Simulation summary

## In3Ni2Se6V (space group P-62m)
DFT-PBEsol results
formation energy: -0.24 eV per atom